Calculated properties

At the HSE06 on r²SCAN geometries level, an O atom (bonded to 3 In and 1 Ga; to 2 In and 1 Ga without the defect; 2.62 Å from the defect) at an O vacancy holding two H (charge +2; as one H on metal and a hydroxyl; the missing O was bonded to 3 In and 1 Zn; nearest metals In at 2.0 Å, In at 2.3 Å, In at 2.4 Å, Zn at 2.4 Å and Zn at 3.0 Å) in a-InGaZnO4 (remark: such values missed their lab check; a learned potential made the glass) shows a quadrupole coupling C_Q of ¹⁷O of 2.62 MHz.

According to HSE06, silicon incorporated on the nitrogen sublattice in wurtzite AlN (charge +2, spin 3/2, about C3v symmetry, nucleus: Al with 3 N at 1.84 Å and 1 Si at 2.39 Å, 2.39 Å from the atom with the most spin, mean of 3 alike) has a quadrupole coupling eQVzz/h of ²⁷Al of 16.5 MHz, a field-gradient asymmetry η of 0.04, a net spin on the atom (in its Voronoi cell) of 0.162 electrons, a net s spin on the atom (in its PAW sphere) of 0.006 electrons, a net p spin on the atom (in its PAW sphere) of 0.041 electrons and a net d spin on the atom (in its PAW sphere) of 0.021 electrons.

According to DLPNO-CCSD(T)/CBS//B3LYP-D4 plus ωB97M-V/SMD solvation, aqueous-phase Si–C bond cleavage by H2O in a Si(OH)2F-CH3 cluster model of low-k organosilicate glass (3 additional explicit water molecules, pure water, associative pathway, not the lowest one found) (remark: this method missed its lab check) has a Gibbs energy barrier at 25 °C (largest rise from the reactants or any minimum reached first) of 198.8 kJ/mol.

At the LAK on r²SCAN geometries level, a Zn atom (bonded to 5 O; 2.58 Å from the defect) at interstitial H (charge -1; as H on metal; nearest metals Zn at 1.7 Å, In at 1.8 Å, Zn at 2.6 Å, Zn at 3.1 Å and Ga at 3.2 Å) in amorphous InGaZnO_x (In/Ga/Zn molar ratio 5/1/3) (remark: such values missed their lab check; a learned potential made the glass; usually not the lowest form at this charge) shows a quadrupole coupling C_Q of ⁶⁷Zn of 19.5 MHz.

According to PBE0-D3(BJ)//ωB97X-D3(BJ), BHF⁻ formation by electron attachment to gas-phase BHFCl with loss of a neutral chlorine atom (remark: not checked against measurements) has a thermochemical threshold energy at 0 K of 5.08 eV.

According to B2GP-PLYP-D3(BJ)//ωB97X-D3(BJ), the dissociation of gaseous AlH(NH2)2 into AlH(NH2) and NH2 (remark: not checked against measurements) has a bond dissociation energy at 0 K of 4.57 eV.

At the rev-vdW-DF2//r²SCAN+rVV10 level, acetic acid adsorbed on GaN(0001), with NH2 on three in four of the top Ga atoms and NH3 on the rest (coverage 0.95 per nm², reacted: split into C2H3O2 (unbound) and H (on N), 1 O-H bond opened) (remark: not checked against measurements; the slab has an unscreened polarization field; other products may be lower) shows a reactive adsorption energy from the gas (negative if exothermic) of -0.70 eV.

According to r²SCAN+rVV10, Mg and Ta co-doped wurtzite AlN (16.7% and 8.33% of cation sites, respectively) ((0001) growth plane, +2% biaxial strain, disorder represented by a single quasi-random Al36Mg8Ta4N48 supercell) has a volume per cation site of 22.49 Å³, a c/a ratio of 1.522, a mean internal parameter u of 0.3923 and a mean in-plane stress (positive if tensile) of 7.0 GPa.

At the rev-vdW-DF2 level, the MoO(C6H6)/Mo(110) adsorption system (remark: this method missed its lab check) shows a formation energy (against Mo(s), CH4(g), H2O(g) and H2(g)) of 3.29 eV.

According to a collision-limit estimate on r²SCAN-D4//PBE0-D3(BJ), the gas-phase reaction HfCp2H2 → HfCp2H + H (remark: not checked against measurements) has a log10 of an upper bound on the high-pressure rate constant in s⁻¹ (200 °C) of -16.5, a log10 of an upper bound on the high-pressure rate constant in s⁻¹ (300 °C) of -10.7 and a log10 of an upper bound on the high-pressure rate constant in s⁻¹ (400 °C) of -6.6.

At the transition-state theory on optB88-vdW//r²SCAN+rVV10 level, diethyl disulfide adsorbed on methylated a-SiO2 representing SiOCH, with surface densities of 2.8 nm⁻² for Si-CH3 and 1.4 nm⁻² for OH (lateral cell area: 1.45 nm²) (remark: not checked against measurements; one patch of a glass that a learned potential made; the slab may have a lower form) shows a Arrhenius activation energy of molecular desorption (250 °C) of 0.84 eV, a log10 of the rate constant of molecular desorption in s⁻¹ (150 °C) of 7.0, a log10 of the rate constant of molecular desorption in s⁻¹ (250 °C) of 8.9, a log10 of the rate constant of molecular desorption in s⁻¹ (350 °C) of 10.2 and a log10 of the rate constant of molecular desorption in s⁻¹ (450 °C) of 11.1.

According to ωB97M-V//ωB97X-D3(BJ), the gas-phase dissociation IrCl(PF3)⁻ → Ir(PF3) + Cl⁻ (remark: not checked against measurements) has a dissociation energy at 0 K of 3.19 eV.

According to scalar-relativistic r²SCAN, the As + W system (two neutral atoms in free space) (lowest electronic state found, interaction energy divided by the bare nuclear Coulomb repulsion) (remark: not checked against measurements; lacks spin-orbit coupling, which matters here) has a screening function (1.6 Å apart) of 0.000438, a screening function (1.8 Å apart) of 3.78e-05, a screening function (2 Å apart) of -0.000149 and a screening function (2.2 Å apart) of -0.000215.

According to transition-state theory on optB88-vdW//r²SCAN+rVV10 (no better than guessing on published processes), the initial uptake of tricarbonyl(trimethylenemethane)ruthenium after the inhibitor aniline (100 Pa; a layer with a one-molecule gap in each cell wherever it stays) on disordered RuO2 layer on Ru(0001), with 3.8 OH per nm² (a model of ruthenium's native oxide) versus amorphous SiO2 with 4.1 OH per nm² (precursor partial pressure 10 Pa) (remark: r2SCAN+rVV10 missed its lab check on sticking probabilities; first steps on ideal surfaces, not a film's selectivity; one patch of a glass that a learned potential made; the limits are for a further step that takes 1 s or no time; the reference surface relaxed to a lower form; the slab has a lower form; this approach missed its lab check on selectivity; uptake on oxidised Ru is rough) has a lower limit of log10 of the uptake rate on oxidised Ru over that on SiO2 (250 °C) of -6.1, a lower limit of log10 of the uptake rate on oxidised Ru over that on SiO2 (350 °C) of -5.0, a upper limit of log10 of the uptake rate on oxidised Ru over that on SiO2 (250 °C) of -1.9 and a upper limit of log10 of the uptake rate on oxidised Ru over that on SiO2 (350 °C) of 0.5.

According to optB88-vdW//rev-vdW-DF2, HF adsorbed on the Al-terminated Al3Ta(110) surface (remark: the same calculation in rev-vdW-DF2 missed its lab check) has an adsorption energy (negative if bound) of -0.31 eV.

According to HSE06, the hydrogen–carbon complex (H_i–C_O) in β-Ga2O3 (C2/m, No. 12) (charge 0, spin 1/2, on the O site with 3 Ga at a mean 1.91 Å, about Cs symmetry, nucleus: Ga with 4 O at 1.83 to 1.87 Å, 3.51 Å from the atom with the most spin, mean of 2 alike) (remark: this charge is never the stable one) has a net spin on the atom (in its Voronoi cell) of -0.001 electrons and a net p spin on the atom (in its PAW sphere) of -0.001 electrons.

At the r2SCAN level, the coherent twin boundary with (111) as the twin plane in Cu3Au (Pm-3m, No. 221) (3% tensile strain normal to the plane, including the work done against the constant normal stress) (remark: rough) shows an expansion normal to the fault of 0.02 Å.

According to DD-PBE0 on HSE06 geometries, an oxygen–hafnium divacancy (Vac_O–Vac_Hf) in HfZrO4 (Pc, No. 7) (polar orthorhombic phase, Hf and Zr in alternate (001) planes, charge -1, spin 1/2, on the O site with 2 Hf and 1 Zr at a mean 2.11 Å, about C1 symmetry, nucleus: Hf with 7 O at 2.06 to 2.25 Å, 3.82 Å from the atom with the most spin) (remark: this charge is never the stable one) has a net spin on the atom (in its Voronoi cell) of 0.003 electrons.

According to ωB97M-V without VV10//ωB97X-D3(BJ), gaseous SbF (name: antimony monofluoride) (remark: not checked against measurements) has a mean static electronic polarizability of 6.21 Å³.

At the r²SCAN+rVV10 level, a single Si adatom on monolayer 1T-HfS2 (remark: may depend on the cell and k-mesh) shows a distance to the nearest S atom (at the easiest hop's saddle) of 2.25 Å, a height above the clean surface's outermost atom (at the easiest hop's saddle) of 1.34 Å, a Bader charge (at the easiest hop's saddle) of 1.20 e and a magnitude of its Hirshfeld spin moment (at the easiest hop's saddle) of 0.18 μB.

According to binary-encounter-Bethe (BEB) theory on Hartree-Fock orbitals with an ωB97M-V threshold, gaseous Cr(OH) (name: hydroxochromium) (remark: not checked against measurements; Hartree-Fock's electronic state may differ from DFT's) has an electron-impact ionization rate coefficient (Maxwellian electrons, kT = 2 eV) of 4.9e-16 m³/s, an electron-impact ionization rate coefficient (Maxwellian electrons, kT = 3 eV) of 2.5e-15 m³/s, an electron-impact ionization rate coefficient (Maxwellian electrons, kT = 5 eV) of 1.2e-14 m³/s and an electron-impact ionization rate coefficient (Maxwellian electrons, kT = 10 eV) of 4.6e-14 m³/s.

According to CCSD(T)//ωB97X-D3(BJ), the gas-phase dissociative electron attachment e⁻ + CoClBr → CoCl⁻ + Br (remark: not checked against measurements) has a thermochemical threshold energy at 0 K of 2.26 eV.

At the rev-vdW-DF2 level, Ru(acac)2(CO)2 adsorbed on Al-terminated RuAl(100) precovered with 1.9 acac per nm² (1.61 nm² cell, acac: acetylacetonate) shows a net Bader charge on the adsorbate of -3.36 e, a work function change on adsorption of 0.45 eV and a highest harmonic wavenumber of the adsorbate of 3094 cm-1.

According to r2SCAN, Mn substituting for Si at the coincidence interface of C54 TiSi2(001) with Si-terminated 3C-SiC(111) (area per solute 0.59 nm², commensurate at 3:7 surface cells, twist angle of 10.7°, in-plane strains of 1.6% and 1% in SiC, lattice axes labelled a < b < c) (remark: not checked against measurements; an idealized interface, with no sites tried inside the SiC) has a free-surface segregation energy from a substitutional site in bulk TiSi2 (negative if bound) (solute on the TiSi2 fracture surface) of -1.85 eV.